Computed values

## Fr4Mg3H10 (Cmce)
r2SCAN results
computed band gap E_g: 3.50 eV

## La8P3S5 (R-3m)
r2SCAN+rVV10 results
bare plasma frequency ω_pl: 4.28 eV
root-mean-square Fermi velocity: 6.74 ×10⁵ m/s
resistivity–mean free path product (ρλ): 18.9 ×10⁻¹⁶ Ω m²
ħω_p,min: 4.21 eV
maximum plasma energy ħω_p: 4.32 eV
product of resistivity and electron mean free path along the most favourable axis: 18.6 ×10⁻¹⁶ Ω m²

## TiBi4 (P4/mcc)
r2SCAN+rVV10 results
heat of formation: -0.05 eV/atom

## Sc5RuGa2 (Pbam)
r2SCAN results
electric field gradient V_zz at Ru: -12.3 ×10²¹ V/m²
EFG asymmetry parameter η at the Ru site: 0.25
magnitude of the Ru quadrupole coupling constant: 137 MHz
highest-frequency Ru NQR line: 40.4 MHz
electric field gradient V_zz at Ga: 8.10 ×10²¹ V/m²
EFG asymmetry parameter η at the Ga site: 0.06

## La6InBi (P4/mmm)
r2SCAN results
saturation magnetisation μ_0M_s: 0.056 T
spin polarization at E_F: -3 %

## ScCoBi (F-43m)
r2SCAN results
d(log moment)/d(log volume): 2.33
bulk modulus: 83.0 GPa

## Hf2WPd (P4/mmm)
r2SCAN results
electric field gradient V_zz at Hf: 6.47 ×10²¹ V/m²
EFG asymmetry parameter η at the Hf site: 0.00
magnitude of the Hf quadrupole coupling constant: 527 MHz
highest-frequency Hf NQR line: 113 MHz
electric field gradient V_zz at W: 24.2 ×10²¹ V/m²
EFG asymmetry parameter η at the W site: 0.00

## FeRh2Zn (Fm-3m)
r2SCAN results
net magnetic moment μ: 1.10 Bohr magnetons per atom

## Ti2FePdBi2 (I-42d)
r2SCAN results
compression modulus: 92 GPa

## CaMg3Ge2 (C2/m)
r2SCAN results
CIELAB lightness L*: 79
redness (a*): -2
b* value: 0.00
chroma (C*_ab): 2

## ScCoCuAl (F-43m)
r2SCAN results
interband contribution to ε_2 at 0.5 eV: 35
interband contribution to ε_2 at 0.75 eV: 64
interband contribution to ε_2 at 1 eV: 32
interband contribution to ε_2 at 1.25 eV: 23
interband contribution to ε_2 at 1.5 eV: 17
interband contribution to ε_2 at 2 eV: 15

## Sc4Pd5Cu (P4/mmm)
r2SCAN results
ε_1 at 633 nm: -3.4
imaginary permittivity ε″ at 633 nm: 9.3

## MgPd7As2 (I4/mmm)
r2SCAN results
remark: metallic, and in good metals electrons carry most of the heat
κ_e (Wiedemann–Franz, 300 K): 53 W m⁻¹ K⁻¹
Pugh ratio (K/G): 3.19
longitudinal sound velocity v_L: 4.70 km/s
speed of sound (transverse waves): 2.21 km/s
mean acoustic wave velocity: 2.49 km/s
θ_Debye: 294 K
κ_L,min: 0.80 W m⁻¹ K⁻¹

## Sr2MgIn12 (P4/nbm)
r2SCAN results
Bader volume averaged over Sr sites: 22.6 Å3
Bader volume averaged over Mg sites: 7.2 Å3
Bader volume averaged over In sites: 31.0 Å3

## Sr5CaSb4 (C2/m)
r2SCAN+rVV10 results
electric field gradient V_zz at Ca: 4.52 ×10²¹ V/m²
EFG asymmetry parameter η at the Ca site: 0.38
magnitude of the Ca quadrupole coupling constant: 4.46 MHz
highest-frequency Ca NQR line: 0.942 MHz

## Mn2Ni3Zn (P4/mmm)
r2SCAN results
Bader volume averaged over Mn sites: 11.0 Å3
Bader volume averaged over Ni sites: 13.1 Å3
Bader volume averaged over Zn sites: 11.5 Å3